Computed values

1. AlN (aluminium nitride), Y_Al-C_N pair, charge 0, spin 1/2, about C3v symmetry, nucleus: Al with 3 N at 1.88 to 1.89 Å and 1 C at 1.94 Å, 1.94 Å from the atom with the most spin, mean of 3 alike: DD-PBE0 on HSE06 geometries (remark: the isotropic part lacks core polarization) isotropic ²⁷Al hyperfine coupling a -28.7 MHz, axial ²⁷Al hyperfine coupling b (A∥ = a + 2b) 1.34 MHz
2. alpha-Al2O3 (space group R-3c), S on O's site, charge +1, spin 1/2, about C2 symmetry, nucleus: Al with 5 O at 1.77 to 2.09 Å and 1 S at 2.28 Å, 2.28 Å from the atom with the most spin, mean of 2 alike: DD-PBE0 on HSE06 geometries (remark: this charge is never the stable one; the isotropic part lacks core polarization) isotropic ²⁷Al hyperfine coupling a -0.81 MHz, axial ²⁷Al hyperfine coupling b (A∥ = a + 2b) 2.86 MHz